First-principles data

Crystal & Symmetry & Case & Method & Remark & In impurity formation energy, referenced to bulk In and bulk Ta [eV] \\
\hline
Ta2N & P-31m & In on Ta's site & optB86b-vdW on r2SCAN geometries & not checked against measurements & 3.31 \\